1. MoSi2-type FeAl2 (space group I4/mmm), neutral Fe vacancy, Fe-rich: r2SCAN energy of formation 1.68 eV
2. Tc6CoIr3 (space group P21/m), neutral missing Co atom, Co-rich: r2SCAN energy of formation 2.32 eV